Br8 Hg2 K1 Mn1 (space group P-1) / r²SCAN+U+rVV10 shifted to the HSE06 gap / theoretical E_onset − E_g: 0.24 eV / E_onset (direct absorption, α = 10/μm): 1.96 eV / absorption coefficient at 589 nm from direct transitions: 13 per μm / ideal solar conversion efficiency of a 0.5 micron thick PV cell without phonon-assisted absorption: 25.6 %
NaZnO (space group C2/m) / r²SCAN shifted to the HSE06 gap / theoretical E_onset − E_g: 0.00 eV / E_onset (direct absorption, α = 10/μm): 3.21 eV / absorption coefficient at 589 nm from direct transitions: 5.1 per μm / ideal solar conversion efficiency of a 0.5 micron thick PV cell without phonon-assisted absorption: 30.3 %
Au1 Cs5 P2 (space group P63/mmc) / r²SCAN+rVV10 shifted to the HSE06 gap / theoretical E_onset − E_g: 0.58 eV / E_onset (direct absorption, α = 10/μm): 1.71 eV / absorption coefficient at 589 nm from direct transitions: 14 per μm / ideal solar conversion efficiency of a 0.5 micron thick PV cell without phonon-assisted absorption: 16.0 %
Cl6 Hg1 Mo1 (space group P-1) / r²SCAN+U+rVV10 shifted to the HSE06 gap / theoretical E_onset − E_g: 0.04 eV / E_onset (direct absorption, α = 10/μm): 2.79 eV / absorption coefficient at 589 nm from direct transitions: 1.1 per μm / ideal solar conversion efficiency of a 0.5 micron thick PV cell without phonon-assisted absorption: 22.0 %
Au2 In2 S3 Se1 (space group C2) / r²SCAN+rVV10 shifted to the HSE06 gap / theoretical E_onset − E_g: 0.16 eV / E_onset (direct absorption, α = 10/μm): 2.48 eV / absorption coefficient at 589 nm from direct transitions: 5.1 per μm / ideal solar conversion efficiency of a 0.5 micron thick PV cell without phonon-assisted absorption: 24.4 %
Cu1 S3 Sn1 Y1 (space group Cmcm) / r²SCAN shifted to the HSE06 gap / theoretical E_onset − E_g: 0.40 eV / E_onset (direct absorption, α = 10/μm): 2.94 eV / absorption coefficient at 589 nm from direct transitions: 0.00 per μm / ideal solar conversion efficiency of a 0.5 micron thick PV cell without phonon-assisted absorption: 10.9 %
K4CrPu3S8 (space group R-3m) / r²SCAN+rVV10 shifted to the HSE06 gap / theoretical E_onset − E_g: 0.24 eV / E_onset (direct absorption, α = 10/μm): 1.96 eV / absorption coefficient at 589 nm from direct transitions: 28 per μm / ideal solar conversion efficiency of a 0.5 micron thick PV cell without phonon-assisted absorption: 24.6 %
Ni1 O6 V2 (space group P42/mnm) / r²SCAN+U shifted to the HSE06 gap / theoretical E_onset − E_g: 0.10 eV / E_onset (direct absorption, α = 10/μm): 1.90 eV / absorption coefficient at 589 nm from direct transitions: 18 per μm / ideal solar conversion efficiency of a 0.5 micron thick PV cell without phonon-assisted absorption: 28.1 %